First-principles data

r2SCAN run on Sr3CaRh in Ima2, No. 46 finished: N_4d(E_F) of Sr in states/(eV·Sr atom) = 0.55, N_3d(E_F) of Ca in states/(eV·Ca atom) = 0.34, N_4d(E_F) of Rh in states/(eV·Rh atom) = 0.19
r2SCAN run on Zr2TaB6 in P6/mmm, No. 191 finished: N_4d(E_F) of Zr in states/(eV·Zr atom) = 0.38, N_5d(E_F) of Ta in states/(eV·Ta atom) = 0.53, N_2p(E_F) of B in states/(eV·B atom) = 0.076
r²SCAN+rVV10 run on Y6Bi2As3Te in C2/m, No. 12 finished: N_4d(E_F) of Y in states/(eV·Y atom) = 0.31, N_6s(E_F) of Bi in states/(eV·Bi atom) = 0.001, N_6p(E_F) of Bi in states/(eV·Bi atom) = 0.092, N_4s(E_F) of As in states/(eV·As atom) = 0.002, N_4p(E_F) of As in states/(eV·As atom) = 0.048, N_5s(E_F) of Te in states/(eV·Te atom) = 0.001
r2SCAN run on chromium(III) selenide in P-1, No. 2 finished: N_3d(E_F) of Cr in states/(eV·Cr atom) = 0.15, N_4p(E_F) of Se in states/(eV·Se atom) = 0.14
r2SCAN run on Pd2CuZn in Fm-3m, No. 225 finished: N_4d(E_F) of Pd in states/(eV·Pd atom) = 0.081, N_3d(E_F) of Cu in states/(eV·Cu atom) = 0.095, N_3d(E_F) of Zn in states/(eV·Zn atom) = 0.006
r2SCAN run on CaCoNb2N4 in Cmcm, No. 63 finished: N_3d(E_F) of Ca in states/(eV·Ca atom) = 0.024, N_3d(E_F) of Co in states/(eV·Co atom) = 0.26, N_4d(E_F) of Nb in states/(eV·Nb atom) = 0.15, N_2p(E_F) of N in states/(eV·N atom) = 0.055
r2SCAN run on LaRuGa2 in P21/m, No. 11 finished: N_5d(E_F) of La in states/(eV·La atom) = 0.28, N_4f(E_F) of La in states/(eV·La atom) = 0.073, N_4d(E_F) of Ru in states/(eV·Ru atom) = 0.61, N_4s(E_F) of Ga in states/(eV·Ga atom) = 0.026, N_4p(E_F) of Ga in states/(eV·Ga atom) = 0.24
r2SCAN run on Y4Si3 in I-43d, No. 220 finished: N_4d(E_F) of Y in states/(eV·Y atom) = 0.10, N_3p(E_F) of Si in states/(eV·Si atom) = 0.007